Simulation summary

According to r2SCAN, Ti2Ni3Rh3 (R-3m) has a density of states within about 0.2 eV of the Fermi level of 0.810 states/eV per atom.

According to PBEsol, Ru2Ta2C3 (#12) has a density of states within about 0.2 eV of the Fermi level of 0.350 states/eV per atom, a shear modulus (Hill average) of 124.6 GPa, a Young's modulus (Hill average) of 321.9 GPa, a Poisson's ratio (Hill average) of 0.292, a longitudinal speed of sound in a polycrystal of 5.879 km/s and a transverse speed of sound in a polycrystal of 3.186 km/s.

At the HSE06 level, NaFe2BiO6 (#146) (ferromagnetic (0001) planes stacked antiferromagnetically) shows a computed band gap of 0.80 eV.

At the HSE06 level, Cs6H4ClF (C2/m) (remark: doubtful) shows a hole mass (harmonic mean over directions) of 1.742 m_e.

At the LDA level, Ir3Au (I4/mmm) shows a density of states within about 0.2 eV of the Fermi level of 1.111 states/eV per atom and a mean Fermi velocity of 3.828 10⁵ m/s.

At the r2SCAN level, C8H7SbO2 (#4) shows a computed band gap of 2.32 eV.

According to HSE06, RbAg2AuSe2 (#12) has a lattice constant a of 10.53 Å, a lattice constant b of 5.951 Å, a lattice constant c of 6.325 Å, a density of 5.500 g/cm³, a mean distance to the nearest neighbour of 2.683 Å and a β of the conventional cell of 91.39 °.

According to MACE-MPA-0 (machine-learned potential), BaNiCu2 (#160) (+1% equibiaxial strain in (0001)) has a volume of 22.1 Å³/atom.